Within DFT-HSE06, Bi on the Al site in α-aluminum(III) oxide (total magnetization (μB): 1 for q = +1, 0 for q = 0) (remark: such barriers missed their lab check, and real ones can be far lower) is found to have a classical hole capture barrier at charge 0 from the configuration coordinate diagram of 0.73 eV and a nonradiative hole capture barrier in the Marcus approximation, charge state 0 before capture of 0.53 eV.